Computed values

According to r2SCAN, the Ta_{Zr} defect (site 1 of 4) in hafnium zirconium molybdenum nitride HfZr₄MoN₆ (P3m1) (sublattice concentration 1/16) has a density of states within about 0.4 eV of the Fermi level of 0.332 states/eV per atom. According to OFR2, the Y-Sc-Al compound Y₃ScAl₄ (P4/mmm) has a density of states within about 0.4 eV of the Fermi level of 0.485 states/eV per atom. According to r2SCAN, a neutral Ag-on-Al antisite (site 2 of 3) in Ba2Ag3Al4Sn (P-4m2) (30-atom cell) has a density of states within about 0.4 eV of the Fermi level of 0.502 states/eV per atom. According to AM05, MoPd3Se8 (R-3) has a density of states within about 0.4 eV of the Fermi level of 0.597 states/eV per atom. At the r2SCAN+rVV10 level, the P_{S} defect (site 1 of 4) in SnMoS₂Se₂ (P1) (sublattice concentration 1/12) shows a density of states within about 0.4 eV of the Fermi level of 0.285 states/eV per atom. According to r2SCAN+SOC, the Pd-Au-Cu-Zn compound PdAu₂Cu₂Zn₂ (C2/m) has a density of states within about 0.4 eV of the Fermi level of 0.294 states/eV per atom. At the OFR2 level, the manganese telluride Mn₅Te₄ (I4/m) shows a density of states within about 0.4 eV of the Fermi level of 0.666 states/eV per atom, a spin polarisation near the Fermi level of 46.54 % and a largest spin moment on one atom of 2.312 μB. According to r2SCAN, the S_{Se} defect (3-fold site) in Cr₄SbSe₈ (R-3m) (sublattice concentration 1/16) has a density of states within about 0.4 eV of the Fermi level of 0.348 states/eV per atom, a spin polarisation near the Fermi level of 77.86 %, a net spin moment of the cell of 22.16 μB and a largest spin moment on one atom of 3.258 μB.